{"formula": "orthorhombic Al₃Co₂Mn", "sg": "#65", "xc": "r²SCAN", "remark": "not the ground state", "mean atomic volume [Å^3/atom]": 12.2}
{"formula": "Ca2Al2Se5", "sg": "P-3m1", "xc": "evGW@r2SCAN", "calculated minimum vertical band gap [eV]": 2.751}
{"formula": "cubic CaCd₂Sr", "sg": "#225", "xc": "r²SCAN", "lowest Γ-point phonon frequency excluding acoustic modes (imaginary reported as negative) [1/cm]": 57.66, "electron-phonon coupling parameter": 0.397, "electron mean free path λ (300 K) [nm]": 7.672}
{"formula": "tetragonal Co₄Rh", "sg": "#87", "case": "+1% (001) biaxial strain", "xc": "PBEsol", "mean atomic volume [Å^3/atom]": 11.3}
{"formula": "Mg2Pd2Al", "sg": "Immm", "xc": "PBEsol", "remark": "without LO-TO splitting", "highest Γ-point phonon frequency [1/cm]": 375}
{"formula": "tetragonal AlInSb₂", "sg": "#115", "xc": "PET-MAD-S 1.6+D3(BJ) (machine-learned potential)", "formation energy referenced to the F4̄3m phases of InSb and AlSb [meV atom⁻¹]": 12.69}
{"formula": "hexagonal BBaFO₃Zn", "sg": "#174", "case": "+2% (112̄0) biaxial strain", "xc": "r²SCAN", "lowest Γ-point phonon frequency excluding acoustic modes (imaginary reported as negative) [1/cm]": 107.0, "direction-averaged optical dielectric constant": 2.877, "zero-frequency electronic refractive index (directional average)": 1.696}
{"formula": "NaGaSeTe", "sg": "I212121", "xc": "r²SCAN", "remark": "without LO-TO splitting", "highest Γ-point phonon frequency [1/cm]": 243}
{"formula": "monoclinic Br₄I₂Rb₂S", "sg": "#12", "xc": "r²SCAN", "theoretical density [g/cm3]": 4.072, "avg. NN distance rNN [Å]": 2.833, "lattice parameter along the a axis [Å]": 13.10, "cell parameter along the b axis [Å]": 7.713, "c lattice constant [Å]": 7.733, "lattice parameter β (conventional cell) [°]": 125.8}
{"formula": "SnGe", "sg": "P-3m1", "case": "at 4 GPa", "xc": "vdW-DF3-opt1", "lowest Γ-point phonon frequency excluding acoustic modes (imaginary reported as negative) [1/cm]": 23.64}
{"formula": "monoclinic Au₂GeLa₂Mg₂Si₃", "sg": "#5", "xc": "PET-MAD-S 1.6 (machine-learned potential)", "mean atomic volume [Å^3/atom]": 20.3}
{"formula": "tetragonal LaNaOS", "sg": "#129", "xc": "r²SCAN", "ΔHf [eV atom⁻¹]": -2.58}